Computed values

According to PBE, a substitutional Au impurity at the Mg site in MgHfSi2O7 in C2, no. 5 (1/4 substitution) has a net μ_spin per cell of 1 μB and a highest spin moment of any atom of 0.487 μB.
According to PBE, 6H-Ba4Ta2O9 in P6_3/m, no. 176 (remark: doubtful: it includes the strain energy of another functional's geometry) has an E_form of -3.0 eV atom⁻¹.
According to PBEsol, a (100) slab of WCrSi4 (tungsten chromium silicide) in C2/m, no. 12 (slab thickness = 11.5 Å) (remark: doubtful) has a γ_surf of 2.7 J/m^2.
At the r²SCAN level, a (111) slab of bcc Ta (slab thickness = 7.6 Å) shows an electronic DOS in a window of about ±0.2 eV centered on the Fermi energy of 1.152 states/eV per atom.